Calculated properties

Within optB88-vdW//rev-vdW-DF2, the reaction MoOCl3* → MoOCl2* + Cl* on Mo(110) precovered with 14.3 Al per nm² (1.12 nm² cell) (remark: the same calculation in rev-vdW-DF2 missed its lab check on clean surfaces' barriers) is found to have a transition-state energy relative to the gas-phase reactant of -3.43 eV and a ΔE_TS relative to the clean surface (gas-phase reference for both) of 1.67 eV.

Within optB88-vdW//rev-vdW-DF2, SiH₂Cl₂(ads) → SiHCl₂(ads) + H(ads) on Ni-terminated δ-Ni₂Si(100) (axes b < a < c), Cl-precovered at 5.7 nm⁻² (in-plane cell area 1.05 nm²) (remark: the same calculation in rev-vdW-DF2 missed its lab check on clean surfaces' barriers) is found to have a transition-state energy relative to the gas-phase reactant of -0.87 eV and a ΔE_TS relative to the clean surface (gas-phase reference for both) of 0.78 eV.

Within RPBE//rev-vdW-DF2, the dissociation Si₃H₈* → SiH₃SiH₂SiH₂* + H* on the mixed Ru/Si-terminated RuSi(110) surface (CsCl structure) precovered with 2.1 tmm per nm² (0.97 nm² cell, tmm: trimethylenemethane) is found to have a transition-state energy relative to the gas-phase reactant of -0.27 eV and a ΔE_TS relative to the clean surface (gas-phase reference for both) of 1.31 eV.

RhCl₃(ads) → RhCl₂(ads) + Cl(ads) on Si-terminated RhSi(011), MnP structure with axes b < a < c, at an I precoverage of 8.2 nm⁻² (in-plane cell area 1.58 nm²) was studied in rev-vdW-DF2 (remark: this method missed its lab check on clean surfaces' barriers; the saddle has no imaginary mode on a rigid slab), where its transition-state energy relative to the gas-phase reactant equals -2.12 eV and its ΔE_TS relative to the clean surface (gas-phase reference for both) equals 2.29 eV.

WBr₅(a) → WBr₄(a) + Br(a) on Si-terminated t-WSi₂(112) predosed to a coverage of 7.2 H atoms/nm² (in-plane cell area 1.24 nm²) was studied in RPBE//rev-vdW-DF2 (remark: the layer rearranges into a higher form than its reference, and a lower one may exist; any barrier to entering the layer is left out; the top lies below the separated reactants or products), where its transition-state energy relative to the gas-phase reactant equals 0.12 eV.

Within RPBE//rev-vdW-DF2, the reaction SiH2Cl2* → SiH2Cl* + Cl* on Si-terminated Mo3Si(110) precovered with 5.9 I per nm² (1.35 nm² cell) (remark: the saddle has no imaginary mode on a rigid slab; the layer rearranges into a higher form than its reference, and a lower one may exist; any barrier to entering the layer is left out; DFT didn't follow the whole path) is found to have a transition-state energy relative to the gas-phase reactant of 3.10 eV.

Within optB88-vdW//rev-vdW-DF2, the elementary step Si₃H₈* → SiH₃SiH₂* + SiH₃* over the Si termination of NbSi₂(10-12) in the presence of preadsorbed bromine (6.5 atoms/nm²) (in-plane cell area 1.53 nm²) (remark: the same calculation in rev-vdW-DF2 missed its lab check on clean surfaces' barriers; the surface itself rearranges; the layer rearranges into a higher form than its reference, and a lower one may exist; only an estimate, as no saddle converged) is found to have a transition-state energy relative to the gas-phase reactant of 1.95 eV.

Within r2SCAN+rVV10//rev-vdW-DF2, HCOOH* → HCOO* + H* on Ru(10-15) with 1.2 2,3-dimethylbutadiene molecules per nm² preadsorbed (1.69 nm² cell, dmbd: 2,3-dimethylbutadiene) (remark: the same calculation in rev-vdW-DF2 missed its lab check on clean surfaces' barriers; any barrier to entering the layer is left out) is found to have a transition-state energy relative to the gas-phase reactant of -1.05 eV.

Within rev-vdW-DF2, the elementary step SiH₂Cl₂* → SiH₂Cl* + Cl* on NiSi(111) (Ni/Si termination, CO precoverage 8.6 nm⁻²) (in-plane cell area 1.16 nm²) (remark: this method missed its lab check on clean surfaces' barriers; the barrier may be too high, as the path starts above the reactants' lowest state; the layer rearranges into a higher form than its reference, and a lower one may exist) is found to have a transition-state energy relative to the gas-phase reactant of 2.58 eV.

the dissociation of adsorbed CH₃CH₂CH₃ into adsorbed CH₃CHCH₃ and H on the Si/Ti-terminated Ti₅Si₃(0001) surface was studied in RPBE//rev-vdW-DF2 (remark: the program warned about an electronic state), where its transition-state energy relative to the gas-phase reactant equals 1.02 eV.

Within r2SCAN+rVV10//rev-vdW-DF2, RhH(PF₃)₄* dissociation to Rh(PF₃)₄* + H* on CO/Rh(111) with 5.7 CO species/nm² (in-plane cell area 1.57 nm²) (remark: the same calculation in rev-vdW-DF2 missed its lab check on clean surfaces' barriers; any barrier to entering the layer is left out; the slab's lower magnetic state isn't used) is found to have a transition-state energy relative to the gas-phase reactant of -2.07 eV.

Within optB88-vdW//rev-vdW-DF2, the reaction AlCl* → Al* + Cl* on Al/Rh-terminated RhAl(110) precovered with 4.9 AlCl per nm² (1.01 nm² cell) (remark: the same calculation in rev-vdW-DF2 missed its lab check on clean surfaces' barriers; the barrier may be too high, as the path starts above the reactants' lowest state; any barrier to entering the layer is left out) is found to have a transition-state energy relative to the gas-phase reactant of -0.94 eV.